At the HSE06 level, a substitutional Li impurity at the Si site in alpha-Si3N4 (6c Wyckoff site, 4 N neighbors, mean distance 1.74 Å) (remark: this charge state isn't settled) shows a nearest-neighbour Li–N distance, charge state -3 of 1.88 angstrom and a Li dopant offset from the lattice site at q = -3 of 0.05 angstrom.